Formula; Space group; Theory; Mean interband ε2 from 800 to 2500 nm
monoclinic Hf2ZrAu6; C2/m; r2SCAN; 29
Ir3Zn8; C2/m; r2SCAN; 25
tetragonal Pd12Cu3Au; P4/mmm; r2SCAN; 36
hexagonal Nb6FeAl2; P-62m; r2SCAN; 43
orthorhombic La3Rh2Ga9; Immm; r2SCAN; 33
WPt12Cu3; P4/mmm; r2SCAN; 88
Hf2Ta2Ru; I4/mmm; r2SCAN; 36
hexagonal Nb4SnSiC2; P-6m2; r2SCAN; 40
hexagonal Sc4AuC2As; P-6m2; r2SCAN; 11
orthorhombic ZrSi2; Fddd; r2SCAN; 22
monoclinic HfZr3Se6; C2/m; r2SCAN; 15
tetragonal LaIrPtGa2; P4/nmm; r2SCAN; 34
Ca2GaSn; P21/m; r2SCAN; 8.3
rhombohedral La8GeBi3Te4; R-3m; r2SCAN+rVV10; 1.8
orthorhombic CaPd2Si; Pnma; r2SCAN; 27
tetragonal Cu2TiSn; P4/mmm; r2SCAN; 41
CaCuSn2; Cmcm; r2SCAN; 32
rhombohedral Zr7PS12; R-3; r2SCAN; 2.2
Hf2Pd3Au; P4mm; r2SCAN; 20
tetragonal ZrRh4Zn2In; P4/mmm; r2SCAN; 25
HfCoB4; Pbam; r2SCAN; 37
tetragonal ScRhAu2; I-4m2; r2SCAN; 19
orthorhombic Y3Pt2Al9; Immm; r2SCAN; 27
orthorhombic La6AgIn5; Cmmm; r2SCAN; 35
Ti3NiRhIrGa3; P-6; r2SCAN; 32
PdSnP; P21/c; r2SCAN; 28
TbNiAl; P-62m; r2SCAN; 39
orthorhombic Pd2TiSi; Cmcm; r2SCAN; 31
Sc2Mo4Al3C3; Cmcm; r2SCAN; 43
monoclinic Ba3AuO; C2/m; r2SCAN+rVV10; 18
monoclinic LaPtCuSn2; P21/m; r2SCAN; 20
tetragonal NiIr2Cu; P4mm; r2SCAN; 92